Simulation summary

compound, symmetry, system, theory, remark, isotropic ⁶⁹Ga hyperfine coupling a [MHz], axial ⁶⁹Ga hyperfine coupling b (A∥ = a + 2b) [MHz]
GaInO₄Zn, "P2/m, #10", "Ga_Zn–N_O, Ga and Zn ordered in rows, charge +1, spin 1/2, on the O site with 2 Ga and 2 Zn at a mean 2.03 Å, about Cs symmetry, nucleus: Ga with 4 O at 1.87 to 2.17 Å and 1 N at 1.96 Å, 1.96 Å from the atom with the most spin, mean of 2 alike", r2SCAN on HSE06 geometries, the isotropic part lacks core polarization; in a test radical the isotropic part was over 25% off the all-electron value, -107, -1.85